DFT results

With HSE06, we obtain for the fluorine-vacancy pair (F_O–v_La) in hexagonal lanthanum oxide (charge -3, spin 1/2, on the O site with 4 La at a mean 2.39 Å, about Cs symmetry, nucleus: La with 6 O at 2.38 to 2.73 Å and 1 F at 2.48 Å, with the most spin, mean of 2 alike) (remark: hardly checked against measurements for such a metal; the orbital term is left out, and may be large; the isotropic part lacks core polarization) an eigenvalue of the ¹³⁹La hyperfine interaction tensor with the smallest absolute value of 4.56 MHz, a middle eigenvalue of the ¹³⁹La hyperfine interaction tensor (ordered by absolute value) of -12.1 MHz and a lanthanum-139 principal hyperfine constant A_zz (largest in magnitude) of -12.5 MHz.